DFT results

[ωB97M-V without VV10//ωB97X-D3(BJ)] gaseous MgCl(NEtMe), name: chloro(ethylmethylamido)magnesium (remark: not checked against measurements): mean static electronic polarizability ⟨α⟩ = 12.6 Å^3
[ωB97M-V without VV10//ωB97X-D3(BJ)] gaseous PtF(acac), name: (acetylacetonato)fluoroplatinum (remark: not checked against measurements): mean static electronic polarizability ⟨α⟩ = 15.7 Å^3
[ωB97M-V without VV10//ωB97X-D3(BJ)] gaseous TiPh(OMe)3, name: trimethoxo(phenyl)titanium (remark: not checked against measurements): mean static electronic polarizability ⟨α⟩ = 24.6 Å^3
[ωB97M-V without VV10//ωB97X-D3(BJ)] gaseous La(NH2)(OiPr)2, name: amidodiisopropoxolanthanum (remark: not checked against measurements): mean static electronic polarizability ⟨α⟩ = 21.1 Å^3
[ωB97M-V without VV10//ωB97X-D3(BJ)] gaseous Cr(C2H4)(CO)5, name: pentacarbonyl(ethylene)chromium (remark: not checked against measurements): mean static electronic polarizability ⟨α⟩ = 19.9 Å^3
[ωB97M-V without VV10//ωB97X-D3(BJ)] gaseous MgCp(iPr), name: (cyclopentadienyl)(isopropyl)magnesium (remark: not checked against measurements): mean static electronic polarizability ⟨α⟩ = 17.3 Å^3
[ωB97M-V without VV10//ωB97X-D3(BJ)] gaseous MgCp(CF3), name: (cyclopentadienyl)(trifluoromethyl)magnesium (remark: not checked against measurements): mean static electronic polarizability ⟨α⟩ = 13.2 Å^3